Relaxed structures from a DFT study of these cases, among others:
- the reaction HCl(g) → HCl(surface, split or whole) on a rearranged form of amorphous Ta2O5 with OH, after adsorbing 0.8 HCl per nm²
- the removal of one surface atom as H2O(g) on a rearranged form of amorphous Ta2O5 with OH, after adsorbing 0.8 HCl per nm²
- the reaction HCl(g) → HCl(surface, split or whole) on a rearranged form of amorphous Ta2O5 with OH, after adsorbing 1.6 HCl per nm²
- the removal of one surface atom as H2O(g) on a rearranged form of amorphous Ta2O5 with OH, after adsorbing 1.6 HCl per nm²
- the reaction HCl(g) → HCl(surface, split or whole) on a rearranged form of amorphous Ta2O5 with OH, after adsorbing 3.1 HCl per nm²
- the removal of one surface atom as H2O(g) on a rearranged form of amorphous Ta2O5 with OH, after adsorbing 3.1 HCl per nm²
- the reaction HCl(g) → HCl(surface, split or whole) on a rearranged form of amorphous Ta2O5 with OH, after adsorbing 4.7 HCl per nm²
- the removal of one surface atom as H2O(g) on a rearranged form of amorphous Ta2O5 with OH, after adsorbing 4.7 HCl per nm²

They can include metastable forms and reference structures, such as a clean host or a free molecule. Learned potentials proposed many of the starting structures, and made any amorphous part.

The starting surface (H12O66Ta24), relaxed in r2SCAN+rVV10 with the first 49 atoms held:
102
Lattice="11.1278 0 0 -0.443 11.4116 0 0 0 32" pbc="T T F"
H 3.724 9.519 2
H 2.882 7.387 2.176
O 2.842 9.295 2.318
O 2.924 6.495 2.567
H 0.595 9.244 2.573
H 1.854 0.684 3.546
O 0.745 9.534 3.479
H 6.773 5.905 3.679
O 9.882 7.999 3.74
O 7.698 6.181 3.752
O 4.599 10.291 3.785
O 2.536 0.328 4.125
O 4.84 5.154 4.054
Ta 2.679 9.712 4.248
Ta 3.183 6.081 4.387
O 7.596 0.341 4.471
O 9.711 10.951 4.577
H 5.228 4.593 4.747
O 1.61 5.16 4.701
O 10.525 2.332 4.774
O 10.202 5.142 4.752
Ta 9.133 6.652 4.841
O 3.209 7.957 4.753
Ta 5.841 0.005 5.033
O 1.934 2.64 4.963
Ta 10.502 9.309 5.037
O 4.866 1.625 5.154
Ta 9.224 1.087 5.33
Ta 0.371 3.85 5.551
O 7.918 2.576 5.663
O 1.227 9.525 5.707
Ta 3.028 1.444 5.814
O 8.508 8.423 5.819
O 3.427 10.754 5.916
O -0.254 7.551 6.128
O 3.652 5.793 6.381
O 8.093 5.995 6.474
O 5.946 4.169 6.618
O 5.814 10.594 6.649
Ta 7.89 4.029 6.814
O 9.86 3.814 6.904
O 9.649 0.663 7.041
O 5.704 8.032 6.97
O 10.435 9.963 7.014
O 1.763 1.004 7.234
O 3.557 2.826 7.165
O 1.224 3.877 7.188
Ta 7.494 7.897 7.373
O 2.809 8.551 7.393
Ta 0.811 8.473 7.524
Ta 4.338 4.614 7.55
Ta 4.381 9.512 7.613
Ta 0.211 0.013 8.232
O 1.258 6.713 8.303
O -0.048 2.034 8.537
O 7.714 9.388 8.485
O 3.771 11.17 8.528
O 8.005 3.551 8.595
Ta 1.956 2.696 8.716
O 1.017 10.015 8.694
O 10.303 8.081 8.765
O 5.406 5.526 8.851
Ta 10.052 3.593 8.985
O 2.956 4.576 8.987
O 10.028 5.435 8.971
O 7.754 6.818 8.982
O 4.829 8.963 9.349
O 3.539 2.236 9.688
O 9.691 11.102 9.703
O 1.573 0.865 9.771
O 0.813 3.911 9.844
Ta 1.708 5.875 9.874
Ta 3.412 0.298 10.091
Ta 9.675 6.986 10.105
Ta 8.186 10.146 10.193
Ta 6.545 5.921 10.303
O 3.002 7.126 10.282
O 6.704 11.294 10.254
O 9.399 3.103 10.713
O 0.2 6.594 10.936
O 2.828 9.97 10.946
O 8.696 8.454 10.957
O 8.355 5.629 11.128
O 6.25 4.248 11.207
O 5.68 7.193 11.228
Ta 4.081 8.539 11.154
O 4.705 0.731 11.478
Ta 7.936 3.579 11.813
H 3.19 4.474 11.846
O 2.48 5.126 11.906
Ta 6.372 0.086 12.087
O 5.256 9.701 12.137
O 7.311 1.897 12.157
O 7.927 10.604 12.208
H 2.854 5.926 12.358
O 3.376 7.622 12.764
H 8.149 9.935 12.861
O 8.432 4.084 13.569
H 3.671 7.904 13.635
H 8.803 4.954 13.742
O 6.342 0.228 13.997
H 6.865 0.846 14.512

The starting surface (H12O66Ta24), relaxed in r2SCAN+rVV10 with the first 49 atoms held:
102
Lattice="11.1278 0 0 -0.443 11.4116 0 0 0 32" pbc="T T F"
H 3.724 9.519 2
H 2.882 7.387 2.176
O 2.842 9.295 2.318
O 2.924 6.495 2.567
H 0.595 9.244 2.573
H 1.854 0.684 3.546
O 0.745 9.534 3.479
H 6.773 5.905 3.679
O 9.882 7.999 3.74
O 7.698 6.181 3.752
O 4.599 10.291 3.785
O 2.536 0.328 4.125
O 4.84 5.154 4.054
Ta 2.679 9.712 4.248
Ta 3.183 6.081 4.387
O 7.596 0.341 4.471
O 9.711 10.951 4.577
H 5.228 4.593 4.747
O 1.61 5.16 4.701
O 10.525 2.332 4.774
O 10.202 5.142 4.752
Ta 9.133 6.652 4.841
O 3.209 7.957 4.753
Ta 5.841 0.005 5.033
O 1.934 2.64 4.963
Ta 10.502 9.309 5.037
O 4.866 1.625 5.154
Ta 9.224 1.087 5.33
Ta 0.371 3.85 5.551
O 7.918 2.576 5.663
O 1.227 9.525 5.707
Ta 3.028 1.444 5.814
O 8.508 8.423 5.819
O 3.427 10.754 5.916
O -0.254 7.551 6.128
O 3.652 5.793 6.381
O 8.093 5.995 6.474
O 5.946 4.169 6.618
O 5.814 10.594 6.649
Ta 7.89 4.029 6.814
O 9.86 3.814 6.904
O 9.649 0.663 7.041
O 5.704 8.032 6.97
O 10.435 9.963 7.014
O 1.763 1.004 7.234
O 3.557 2.826 7.165
O 1.224 3.877 7.188
Ta 7.494 7.897 7.373
O 2.809 8.551 7.393
Ta 0.811 8.428 7.544
Ta 4.327 4.613 7.551
Ta 4.378 9.511 7.612
Ta -0.209 11.405 8.216
O 1.216 6.76 8.403
O 7.701 9.412 8.462
O 3.759 11.202 8.509
O -0.042 2.03 8.561
O 8.009 3.508 8.586
Ta 1.954 2.715 8.717
O 10.198 8.102 8.713
O 0.995 9.985 8.723
O 5.369 5.527 8.884
Ta 10.042 3.593 8.975
O 2.926 4.591 8.956
O 9.953 5.432 9
O 7.692 6.83 9.002
O 4.824 9.001 9.342
O 3.568 2.273 9.68
O 9.7 11.109 9.693
O 1.617 0.87 9.77
O 0.792 3.928 9.837
Ta 1.751 5.841 10.013
Ta 3.461 0.361 10.078
Ta 9.654 7.023 10.084
O 3.084 7.146 10.203
Ta 8.194 10.158 10.156
O 6.694 11.301 10.242
Ta 6.478 5.965 10.326
O 9.402 3.172 10.752
O 0.155 6.673 10.909
O 8.652 8.492 10.966
O 2.89 10.056 11.006
Ta 3.994 8.525 11.146
O 8.327 5.685 11.158
O 6.274 4.3 11.258
O 5.665 7.26 11.279
O 4.808 0.776 11.466
O 2.328 5.286 11.821
Ta 8.014 3.786 11.858
Ta 6.517 0.348 12.058
O 5.408 9.695 12.143
O 7.347 2.047 12.225
O 7.991 10.758 12.17
H 1.834 4.637 12.329
H 6.083 9.1 12.491
H 2.967 6.87 12.751
O 3.326 7.779 12.757
H 8.389 10.308 12.919
O 8.537 4.23 13.616
O 6.363 0.173 13.966
H 8.416 3.682 14.396
H 5.49 10.86 14.424

The surface at one coverage (ClH13O66Ta24), relaxed in r2SCAN+rVV10 with the first 49 atoms held:
104
Lattice="11.1278 0 0 -0.443 11.4116 0 0 0 32" pbc="T T F"
H 3.724 9.519 2
H 2.882 7.387 2.176
O 2.842 9.295 2.318
O 2.924 6.495 2.567
H 0.595 9.244 2.573
H 1.854 0.684 3.546
O 0.745 9.534 3.479
H 6.773 5.905 3.679
O 9.882 7.999 3.74
O 7.698 6.181 3.752
O 4.599 10.291 3.785
O 2.536 0.328 4.125
O 4.84 5.154 4.054
Ta 2.679 9.712 4.248
Ta 3.183 6.081 4.387
O 7.596 0.341 4.471
O 9.711 10.951 4.577
H 5.228 4.593 4.747
O 1.61 5.16 4.701
O 10.525 2.332 4.774
O 10.202 5.142 4.752
Ta 9.133 6.652 4.841
O 3.209 7.957 4.753
Ta 5.841 0.005 5.033
O 1.934 2.64 4.963
Ta 10.502 9.309 5.037
O 4.866 1.625 5.154
Ta 9.224 1.087 5.33
Ta 0.371 3.85 5.551
O 7.918 2.576 5.663
O 1.227 9.525 5.707
Ta 3.028 1.444 5.814
O 8.508 8.423 5.819
O 3.427 10.754 5.916
O -0.254 7.551 6.128
O 3.652 5.793 6.381
O 8.093 5.995 6.474
O 5.946 4.169 6.618
O 5.814 10.594 6.649
Ta 7.89 4.029 6.814
O 9.86 3.814 6.904
O 9.649 0.663 7.041
O 5.704 8.032 6.97
O 10.435 9.963 7.014
O 1.763 1.004 7.234
O 3.557 2.826 7.165
O 1.224 3.877 7.188
Ta 7.494 7.897 7.373
O 2.809 8.551 7.393
Ta 4.351 4.621 7.542
Ta 0.801 8.462 7.536
Ta 4.389 9.486 7.627
Ta 0.226 0.017 8.21
O 1.288 6.74 8.365
O 7.722 9.393 8.476
O -0.038 2.046 8.552
O 7.96 3.536 8.576
O 3.791 11.164 8.565
Ta 1.91 2.749 8.701
O 10.277 8.056 8.733
O 1.023 10.02 8.699
O 5.401 5.493 8.864
Ta 9.967 3.553 9.049
O 2.961 4.535 9
O 10.003 5.395 9.027
O 7.728 6.803 8.979
O 4.803 8.905 9.353
O 1.676 0.912 9.728
O 9.742 11.111 9.705
O 3.541 2.272 9.859
O 0.809 3.906 9.857
Ta 1.707 5.864 9.932
Ta 9.655 6.984 10.114
Ta 3.421 0.151 10.152
H 4.24 2.85 10.191
Ta 8.219 10.166 10.172
O 6.767 11.342 10.226
Ta 6.581 5.84 10.322
O 3.069 6.978 10.426
O 9.296 3.061 10.692
O 0.195 6.671 10.916
O 8.691 8.472 10.941
O 2.843 9.885 10.953
O 6.371 4.12 11.105
O 8.364 5.66 11.167
Ta 4.195 8.455 11.238
O 5.691 7.094 11.284
O 4.769 0.702 11.42
O 2.098 5.092 12.026
O 5.346 9.705 12.05
Ta 6.47 0.149 12.08
Ta 8 3.647 12.07
O 7.963 10.617 12.193
O 7.376 1.896 12.265
H 1.294 4.752 12.461
H 2.44 5.838 12.555
H 8.152 9.929 12.838
O 3.391 7.763 12.873
Cl 10.178 3.957 13.255
O 7.364 4.354 13.724
H 3.582 8.157 13.729
O 6.315 0.12 13.989
H 7.941 4.683 14.416
H 6.727 0.756 14.577

The surface at one coverage (Cl2H14O66Ta24), relaxed in r2SCAN+rVV10 with the first 49 atoms held:
106
Lattice="11.1278 0 0 -0.443 11.4116 0 0 0 32" pbc="T T F"
H 3.724 9.519 2
H 2.882 7.387 2.176
O 2.842 9.295 2.318
O 2.924 6.495 2.567
H 0.595 9.244 2.573
H 1.854 0.684 3.546
O 0.745 9.534 3.479
H 6.773 5.905 3.679
O 9.882 7.999 3.74
O 7.698 6.181 3.752
O 4.599 10.291 3.785
O 2.536 0.328 4.125
O 4.84 5.154 4.054
Ta 2.679 9.712 4.248
Ta 3.183 6.081 4.387
O 7.596 0.341 4.471
O 9.711 10.951 4.577
H 5.228 4.593 4.747
O 1.61 5.16 4.701
O 10.525 2.332 4.774
O 10.202 5.142 4.752
Ta 9.133 6.652 4.841
O 3.209 7.957 4.753
Ta 5.841 0.005 5.033
O 1.934 2.64 4.963
Ta 10.502 9.309 5.037
O 4.866 1.625 5.154
Ta 9.224 1.087 5.33
Ta 0.371 3.85 5.551
O 7.918 2.576 5.663
O 1.227 9.525 5.707
Ta 3.028 1.444 5.814
O 8.508 8.423 5.819
O 3.427 10.754 5.916
O -0.254 7.551 6.128
O 3.652 5.793 6.381
O 8.093 5.995 6.474
O 5.946 4.169 6.618
O 5.814 10.594 6.649
Ta 7.89 4.029 6.814
O 9.86 3.814 6.904
O 9.649 0.663 7.041
O 5.704 8.032 6.97
O 10.435 9.963 7.014
O 1.763 1.004 7.234
O 3.557 2.826 7.165
O 1.224 3.877 7.188
Ta 7.494 7.897 7.373
O 2.809 8.551 7.393
Ta 4.352 4.634 7.545
Ta 0.812 8.451 7.544
Ta 4.391 9.485 7.635
Ta 0.231 0.013 8.201
O 1.31 6.753 8.408
O 7.729 9.393 8.481
O -0.044 2.043 8.552
O 7.975 3.508 8.572
O 3.786 11.183 8.558
Ta 1.915 2.753 8.688
O 1.035 10.028 8.69
O 5.389 5.576 8.822
O 10.303 8.061 8.765
Ta 9.971 3.564 9.034
O 2.96 4.547 8.987
O 9.985 5.402 9.002
O 7.742 6.811 8.982
O 4.795 8.912 9.347
O 1.67 0.927 9.744
O 9.759 11.096 9.708
O 0.798 3.904 9.834
O 3.529 2.296 9.877
Ta 1.733 5.862 9.986
Ta 3.427 0.169 10.148
Ta 9.655 6.975 10.119
H 4.22 2.882 10.215
Ta 8.237 10.16 10.178
O 6.796 11.379 10.207
Ta 6.553 5.856 10.309
O 3.026 7.029 10.534
O 9.319 3.125 10.732
O 0.176 6.594 10.944
O 6.332 4.125 11.002
O 8.697 8.471 10.951
O 2.854 9.923 10.968
O 8.347 5.654 11.166
O 5.653 7.082 11.297
Ta 4.21 8.486 11.287
O 4.799 0.73 11.399
O 2.274 4.838 11.837
H 0.685 2.379 11.861
O 5.447 9.74 11.928
Ta 6.503 0.2 12.018
Ta 7.979 3.692 12.046
O 7.335 1.946 12.228
H 1.696 4.072 12.223
O 8.019 10.688 12.172
H 2.706 5.344 12.535
O 0.845 2.916 12.646
H -0.057 3.226 12.914
H 8.211 10.05 12.866
O 3.531 7.99 13.003
O 9.512 3.766 13.27
H 3.779 8.384 13.843
Cl 6.851 4.697 13.902
H 9.377 4.128 14.15
Cl 6.288 0.046 14.352

The surface at one coverage (Cl2H14O66Ta24), relaxed in r2SCAN+rVV10 with the first 49 atoms held:
106
Lattice="11.1278 0 0 -0.443 11.4116 0 0 0 32" pbc="T T F"
H 3.724 9.519 2
H 2.882 7.387 2.176
O 2.842 9.295 2.318
O 2.924 6.495 2.567
H 0.595 9.244 2.573
H 1.854 0.684 3.546
O 0.745 9.534 3.479
H 6.773 5.905 3.679
O 9.882 7.999 3.74
O 7.698 6.181 3.752
O 4.599 10.291 3.785
O 2.536 0.328 4.125
O 4.84 5.154 4.054
Ta 2.679 9.712 4.248
Ta 3.183 6.081 4.387
O 7.596 0.341 4.471
O 9.711 10.951 4.577
H 5.228 4.593 4.747
O 1.61 5.16 4.701
O 10.525 2.332 4.774
O 10.202 5.142 4.752
Ta 9.133 6.652 4.841
O 3.209 7.957 4.753
Ta 5.841 0.005 5.033
O 1.934 2.64 4.963
Ta 10.502 9.309 5.037
O 4.866 1.625 5.154
Ta 9.224 1.087 5.33
Ta 0.371 3.85 5.551
O 7.918 2.576 5.663
O 1.227 9.525 5.707
Ta 3.028 1.444 5.814
O 8.508 8.423 5.819
O 3.427 10.754 5.916
O -0.254 7.551 6.128
O 3.652 5.793 6.381
O 8.093 5.995 6.474
O 5.946 4.169 6.618
O 5.814 10.594 6.649
Ta 7.89 4.029 6.814
O 9.86 3.814 6.904
O 9.649 0.663 7.041
O 5.704 8.032 6.97
O 10.435 9.963 7.014
O 1.763 1.004 7.234
O 3.557 2.826 7.165
O 1.224 3.877 7.188
Ta 7.494 7.897 7.373
O 2.809 8.551 7.393
Ta 4.346 4.623 7.542
Ta 0.801 8.445 7.556
Ta 4.381 9.489 7.598
Ta 0.238 0.013 8.201
O 1.331 6.775 8.457
O 7.726 9.39 8.475
O -0.045 2.039 8.567
O 7.957 3.507 8.568
O 3.821 11.154 8.569
Ta 1.899 2.766 8.709
O 1.034 10.017 8.688
O 5.383 5.54 8.846
O 10.296 8.052 8.766
O 2.954 4.558 8.996
O 9.951 5.401 9.022
O 7.72 6.817 8.993
Ta 9.958 3.558 9.057
O 4.778 8.853 9.328
O 1.709 0.922 9.726
O 9.773 11.087 9.7
O 0.779 3.918 9.834
O 3.551 2.307 9.861
Ta 1.753 5.871 10.032
Ta 9.655 6.977 10.135
Ta 3.468 0.196 10.154
H 4.235 2.9 10.2
Ta 8.237 10.174 10.173
O 6.833 11.409 10.187
Ta 6.554 5.854 10.314
O 3.047 7.013 10.618
O 9.279 3.127 10.726
O 6.355 4.114 11.035
O 0.175 6.589 10.96
O 8.692 8.476 10.955
O 2.897 9.932 10.96
O 8.335 5.676 11.186
Ta 4.282 8.537 11.203
O 5.645 7.054 11.332
O 4.841 0.758 11.385
O 5.559 9.73 11.797
O 2.255 4.755 11.855
Ta 6.559 0.25 12.044
Ta 7.975 3.734 12.089
O 8.065 10.738 12.168
O 7.378 1.966 12.343
H 1.567 4.246 12.3
H 3.057 4.883 12.479
H 8.276 10.103 12.859
H 5.123 4.81 13.427
Cl 9.907 3.973 13.484
O 4.19 5.092 13.465
Cl 3.501 8.179 13.46
O 7.017 4.543 13.582
H 4.205 6.05 13.621
O 5.792 11.336 13.886
H 5.438 10.532 14.276
H 7.448 4.782 14.406

The surface at one coverage (Cl4H16O66Ta24), relaxed in r2SCAN+rVV10 with the first 49 atoms held:
110
Lattice="11.1278 0 0 -0.443 11.4116 0 0 0 32" pbc="T T F"
H 3.724 9.519 2
H 2.882 7.387 2.176
O 2.842 9.295 2.318
O 2.924 6.495 2.567
H 0.595 9.244 2.573
H 1.854 0.684 3.546
O 0.745 9.534 3.479
H 6.773 5.905 3.679
O 9.882 7.999 3.74
O 7.698 6.181 3.752
O 4.599 10.291 3.785
O 2.536 0.328 4.125
O 4.84 5.154 4.054
Ta 2.679 9.712 4.248
Ta 3.183 6.081 4.387
O 7.596 0.341 4.471
O 9.711 10.951 4.577
H 5.228 4.593 4.747
O 1.61 5.16 4.701
O 10.525 2.332 4.774
O 10.202 5.142 4.752
Ta 9.133 6.652 4.841
O 3.209 7.957 4.753
Ta 5.841 0.005 5.033
O 1.934 2.64 4.963
Ta 10.502 9.309 5.037
O 4.866 1.625 5.154
Ta 9.224 1.087 5.33
Ta 0.371 3.85 5.551
O 7.918 2.576 5.663
O 1.227 9.525 5.707
Ta 3.028 1.444 5.814
O 8.508 8.423 5.819
O 3.427 10.754 5.916
O -0.254 7.551 6.128
O 3.652 5.793 6.381
O 8.093 5.995 6.474
O 5.946 4.169 6.618
O 5.814 10.594 6.649
Ta 7.89 4.029 6.814
O 9.86 3.814 6.904
O 9.649 0.663 7.041
O 5.704 8.032 6.97
O 10.435 9.963 7.014
O 1.763 1.004 7.234
O 3.557 2.826 7.165
O 1.224 3.877 7.188
Ta 7.494 7.897 7.373
O 2.809 8.551 7.393
Ta 4.348 4.627 7.546
Ta 0.809 8.439 7.559
Ta 4.331 9.579 7.653
Ta 0.243 0.008 8.201
O -0.051 2.042 8.515
O 1.365 6.77 8.476
O 7.748 9.381 8.5
O 7.979 3.542 8.579
Ta 1.926 2.715 8.686
O 1.009 9.988 8.71
O 3.683 11.04 8.733
O 10.312 8.04 8.77
O 5.4 5.501 8.87
Ta 10.004 3.565 8.996
O 2.971 4.513 8.998
O 10.019 5.403 8.985
O 7.746 6.797 8.997
O 4.851 8.811 9.344
O 1.66 0.906 9.624
O 9.793 11.09 9.719
O 0.792 3.883 9.826
O 3.527 2.231 9.885
Ta 1.763 5.821 10.026
Ta 9.687 6.949 10.131
H 4.211 2.816 10.236
Ta 8.297 10.128 10.187
O 6.872 11.371 10.22
Ta 6.605 5.804 10.312
Ta 3.3 0.164 10.426
O 3.106 6.907 10.642
O 9.312 3.061 10.686
O 0.204 6.566 10.964
O 8.742 8.438 10.972
O 2.938 9.781 11.003
O 6.399 4.068 11.064
Ta 4.323 8.438 11.144
O 8.396 5.608 11.164
O 4.906 0.694 11.383
O 5.739 7.011 11.352
O 2.236 4.663 11.826
O 5.524 9.687 11.927
Ta 6.568 0.123 12.015
Ta 8.05 3.602 11.996
H 1.723 3.887 12.087
O 8.085 10.648 12.184
O 7.423 1.894 12.29
Cl 2.096 0.701 12.489
H 2.897 4.876 12.558
H 8.303 10.01 12.871
O 3.627 8.009 13.068
H 3.766 7.123 13.501
Cl 9.723 3.9 13.62
O 6.926 4.536 13.589
H 5.933 4.754 13.643
H 3.378 8.768 13.72
H 2.505 10.6 13.942
Cl 4.129 5.225 13.985
Cl 6.363 0.034 14.387
H 7.334 4.692 14.447
O 3.032 9.991 14.49
H 3.858 10.473 14.659

The surface at one coverage (Cl6H18O66Ta24), relaxed in r2SCAN+rVV10 with the first 49 atoms held:
114
Lattice="11.1278 0 0 -0.443 11.4116 0 0 0 32" pbc="T T F"
H 3.724 9.519 2
H 2.882 7.387 2.176
O 2.842 9.295 2.318
O 2.924 6.495 2.567
H 0.595 9.244 2.573
H 1.854 0.684 3.546
O 0.745 9.534 3.479
H 6.773 5.905 3.679
O 9.882 7.999 3.74
O 7.698 6.181 3.752
O 4.599 10.291 3.785
O 2.536 0.328 4.125
O 4.84 5.154 4.054
Ta 2.679 9.712 4.248
Ta 3.183 6.081 4.387
O 7.596 0.341 4.471
O 9.711 10.951 4.577
H 5.228 4.593 4.747
O 1.61 5.16 4.701
O 10.525 2.332 4.774
O 10.202 5.142 4.752
Ta 9.133 6.652 4.841
O 3.209 7.957 4.753
Ta 5.841 0.005 5.033
O 1.934 2.64 4.963
Ta 10.502 9.309 5.037
O 4.866 1.625 5.154
Ta 9.224 1.087 5.33
Ta 0.371 3.85 5.551
O 7.918 2.576 5.663
O 1.227 9.525 5.707
Ta 3.028 1.444 5.814
O 8.508 8.423 5.819
O 3.427 10.754 5.916
O -0.254 7.551 6.128
O 3.652 5.793 6.381
O 8.093 5.995 6.474
O 5.946 4.169 6.618
O 5.814 10.594 6.649
Ta 7.89 4.029 6.814
O 9.86 3.814 6.904
O 9.649 0.663 7.041
O 5.704 8.032 6.97
O 10.435 9.963 7.014
O 1.763 1.004 7.234
O 3.557 2.826 7.165
O 1.224 3.877 7.188
Ta 7.494 7.897 7.373
O 2.809 8.551 7.393
Ta 4.35 4.632 7.547
Ta 0.799 8.44 7.558
Ta 4.361 9.531 7.577
H 8.072 10.383 7.98
O 7.758 9.507 8.243
Ta -0.197 11.391 8.259
O 1.333 6.736 8.45
O -0.036 2.03 8.614
O 7.966 3.492 8.559
O 3.768 11.094 8.63
Ta 1.926 2.743 8.7
O 1.078 9.994 8.668
O 5.432 5.556 8.814
O 10.329 8.051 8.778
Ta 9.975 3.597 9.027
O 2.972 4.557 8.993
O 9.907 5.423 9.054
O 7.747 6.928 9.059
O 4.897 8.905 9.327
O 1.79 0.929 9.67
O 0.788 3.946 9.809
O 9.921 10.917 9.757
O 3.611 2.333 9.902
Ta 1.717 5.842 10.037
Ta 9.637 7.067 10.168
Ta 3.534 0.267 10.279
H 4.222 2.98 10.28
Ta 6.581 5.84 10.309
O 2.982 7.183 10.515
O 9.225 3.225 10.72
O 0.17 6.567 10.932
O 7.586 11.348 10.869
O 6.428 4.1 11.012
Ta 4.257 8.474 11.044
O 3.035 9.954 11.047
O 8.885 8.628 11.067
O 5.23 0.672 11.173
O 8.334 5.762 11.24
O 5.632 7.036 11.284
Ta 9.224 10.445 11.484
Ta 8.059 3.78 12.109
O 5.573 9.643 12.097
Ta 6.746 0.261 12.207
O 2.598 0.8 12.237
H 1.617 0.939 12.224
Cl 2.566 4.825 12.161
Cl 10.667 1.11 12.299
O 7.408 2.063 12.537
Cl -0.04 9.527 12.681
H 6.035 9.069 12.788
H 2.763 0.168 12.949
H 3.307 6.944 13.074
O 3.739 7.82 13.069
O 7.913 10.572 13.106
H 4 3.543 13.489
Cl 9.769 4.244 13.591
O 6.856 4.769 13.571
H 4.556 7.76 13.653
H 5.962 4.333 13.793
H 6.87 5.718 13.851
H 7.845 9.961 13.857
O 4.738 3.467 14.111
H 4.933 2.522 14.214
Cl 6.502 7.811 14.243
Cl 5.717 0.283 14.367

The surface at one coverage (Cl8H20O66Ta24), relaxed in r2SCAN+rVV10 with the first 49 atoms held:
118
Lattice="11.1278 0 0 -0.443 11.4116 0 0 0 32" pbc="T T F"
H 3.724 9.519 2
H 2.882 7.387 2.176
O 2.842 9.295 2.318
O 2.924 6.495 2.567
H 0.595 9.244 2.573
H 1.854 0.684 3.546
O 0.745 9.534 3.479
H 6.773 5.905 3.679
O 9.882 7.999 3.74
O 7.698 6.181 3.752
O 4.599 10.291 3.785
O 2.536 0.328 4.125
O 4.84 5.154 4.054
Ta 2.679 9.712 4.248
Ta 3.183 6.081 4.387
O 7.596 0.341 4.471
O 9.711 10.951 4.577
H 5.228 4.593 4.747
O 1.61 5.16 4.701
O 10.525 2.332 4.774
O 10.202 5.142 4.752
Ta 9.133 6.652 4.841
O 3.209 7.957 4.753
Ta 5.841 0.005 5.033
O 1.934 2.64 4.963
Ta 10.502 9.309 5.037
O 4.866 1.625 5.154
Ta 9.224 1.087 5.33
Ta 0.371 3.85 5.551
O 7.918 2.576 5.663
O 1.227 9.525 5.707
Ta 3.028 1.444 5.814
O 8.508 8.423 5.819
O 3.427 10.754 5.916
O -0.254 7.551 6.128
O 3.652 5.793 6.381
O 8.093 5.995 6.474
O 5.946 4.169 6.618
O 5.814 10.594 6.649
Ta 7.89 4.029 6.814
O 9.86 3.814 6.904
O 9.649 0.663 7.041
O 5.704 8.032 6.97
O 10.435 9.963 7.014
O 1.763 1.004 7.234
O 3.557 2.826 7.165
O 1.224 3.877 7.188
Ta 7.494 7.897 7.373
O 2.809 8.551 7.393
Ta 4.343 4.584 7.536
Ta 0.906 8.532 7.5
Ta 4.378 9.582 7.634
Ta 0.15 0.061 8.223
Cl 6.297 1.855 8.549
O 11.044 2.091 8.485
O 1.089 6.896 8.524
O 7.931 9.281 8.545
O 3.584 10.981 8.636
Ta 1.924 2.665 8.654
O 8.108 4.107 8.66
O 0.917 9.943 8.769
O 2.902 4.498 8.945
O 7.604 6.748 8.95
O 5.356 5.305 8.953
Ta 10.032 3.656 9.066
H 4.484 2.174 9.38
O 4.882 8.857 9.354
O 10.241 5.49 9.552
O 9.646 11.15 9.597
O 1.529 0.854 9.672
O 3.546 2.064 9.692
O 0.835 3.789 9.882
Ta 1.633 5.759 9.941
O 10.024 8.2 9.983
H 6.402 3.057 10.061
Ta 6.695 5.698 10.214
Ta 3.19 0.03 10.325
Ta 8.722 9.67 10.309
O 3.047 6.882 10.402
O 9.245 2.885 10.562
O 6.532 3.73 10.806
O 2.846 9.672 10.912
O 7.186 10.602 10.87
O 4.977 0.423 11.075
Ta 9.808 6.682 11.093
Ta 4.238 8.271 11.059
O 5.656 6.839 11.207
O 8.343 5.347 11.333
O 0.55 6.381 11.39
O 8.124 8.002 11.413
H 2.498 3.629 11.727
O 2.578 4.593 11.709
Ta 8.08 3.235 12.105
Ta 5.917 11.234 12.123
H 7.58 7.971 12.218
O 5.253 9.435 12.214
O 7.39 1.549 12.293
Cl 9.912 10.307 12.349
Cl 2.441 0.936 12.494
H 2.258 4.917 12.581
O 3.406 7.746 12.943
H 2.717 7.091 13.21
Cl 9.997 3.229 13.411
H 4.233 0.585 13.528
Cl 9.867 6.884 13.484
H 8.192 10.721 13.504
H 3.618 8.307 13.746
O 5.133 0.285 13.812
Cl 6.821 4.28 13.761
H 0.764 6.162 13.753
O 7.24 10.663 13.76
O 1.702 5.912 13.883
H 7.131 9.757 14.151
H 4.527 10.941 14.462
Cl 6.819 7.832 14.703
H 1.814 5.735 14.823
H 5.593 8.424 15.046
Cl 4.071 9.283 15.4
